Calculated properties

## Ta5N6 in P63/mcm, H migration by the interstitial mechanism, no tunneling, in the slowest direction, within the (001) plane
PBEsol + harmonic transition-state theory on rescaled r²SCAN geometries and vibrations results
remark: not checked against measurements; the real crystal is probably full of vacancies, unlike this ideal one; most of the impurity would be trapped at vacancies, so a measured diffusivity would be lower
log10 diffusivity (m²/s, T = 100 °C): -40.7
log10 diffusivity (m²/s, T = 400 °C): -25.1
log10 diffusivity (m²/s, T = 800 °C): -17.9
apparent activation energy of the diffusion coefficient at 400 °C: 2.59 eV
log10 of the diffusion pre-exponential factor D0 (m²/s) at 400 °C: -5.7